Calculated properties

At the transition-state theory on r2SCAN+rVV10 (no better than guessing on published processes) level, the initial uptake of tricarbonyl(trimethylenemethane)ruthenium after the inhibitor butylphosphonic acid (100 Pa; a full layer wherever it stays) on adsorbate-free Ru(0001) paired with hydroxylated monoclinic-phase ZrO2(-111) bearing 4.5 bridging OH per square nanometre (precursor pressure of 10 Pa) (remark: this method missed its lab check on sticking probabilities; first steps on ideal surfaces, not a film's selectivity; this approach missed its lab check on selectivity; uptake on Ru(0001) is rough; uptake on ZrO2 is rough) shows a log10 of the uptake rate ratio of Ru(0001) to ZrO2 at 150 °C of -48.7 and a log10 of the uptake rate ratio of Ru(0001) to ZrO2 at 250 °C of -39.7.